Compound  Space group  Case  Theory  Remark  Result
PbAl₂BaO₆  No. 123  -  PW91  -  density of states within about 0.2 eV of the Fermi level 0.704 states/eV per atom
NbTaLi₂O₆  No. 146  biaxially strained by -1.2% in the (0001) plane  GGA-PBE  -  hole mass (harmonic mean over directions) 1.832 m_e; energy relative to the unstrained cell 3.642 meV/atom; mean in-plane stress, positive in tension -3.872 GPa
NbP  No. 109  uniaxial [110] strain of -1%  GGA-PBEsol  -  volume 15.5 Å³/atom
Co₃Ta₂Si  No. 194  -  GGA-PBE  -  energy of formation -0.50 eV/atom
MgMn4S6  R-3  -3.6% biaxial strain in the (0001) plane, other dimensions held  GGA-PBE  -  density of states within about 0.4 eV of the Fermi level 0.597 states/eV per atom; spin polarisation near the Fermi level 0.28 %; largest spin moment on one atom 2.764 μB
CuGaCsAs₂  No. 115  -  PET-OMAD-S (machine-learned potential)  -  volume 26.8 Å³/atom
ZrTa4C5  C2/m  +2.4% biaxial strain in the (001) plane  GGA-PBEsol  -  density of states within about 0.2 eV of the Fermi level 0.302 states/eV per atom; energy relative to the unstrained cell 27.25 meV/atom; mean in-plane stress, positive in tension 15.39 GPa
Zr₂Hf₂C₃N  No. 166  biaxially strained by -1.2% in the (0001) plane  r²SCAN  -  density of states within about 0.2 eV of the Fermi level 0.161 states/eV per atom
Ag₃Hg₃P₂  No. 47  -  GGA-PBEsol  -  density of states within about 0.2 eV of the Fermi level 0.380 states/eV per atom
AlIn₃P₂As₂  No. 8  biaxially strained by +3% in the (100) plane  LDA  -  volume 25.9 Å³/atom
FeLa₂CaO₆  No. 148  uniaxial [0001] strain of -0.5%  PET-OMat-S (machine-learned potential)  -  volume 13.4 Å³/atom
Cu₅Ag₃O₄  No. 8  (001) plane strained biaxially by +3%, remaining dimensions unchanged  GGA-PBEsol  doubtful: the gap is so narrow that the bands may be inverted  mean electron mass 0.92 m_e